DFT results

Within r2SCAN ΔSCF on r2SCAN+rVV10 geometries, a surface Zr atom (bonded to 6 O, and to N of the adsorbate; 1.5 Å below the adsorbate-free surface's top heavy atom; one of 2 alike) beside the adsorbed product of the step O-H* + Zr(NEtMe)4 → O-Zr(NEtMe)3* + HNEtMe on surface-hydroxylated m-ZrO₂(1̄11) (4.5 OH_br/nm²) (areal coverage of 0.75 per square nanometer) (remark: its lab check passed, but had no case like this; the product may have lower forms; less sure for a transition metal in a compound) is found to have a zirconium 3d5/2 core-electron binding energy shift (ΔCEBE) from the same level in the substrate of -0.04 eV, an initial-state term of ΔEB(Zr 3d5/2) relative to the substrate line of 0.00 eV and a core-hole screening contribution to the Zr 3d5/2 BE shift relative to the substrate signal of -0.04 eV.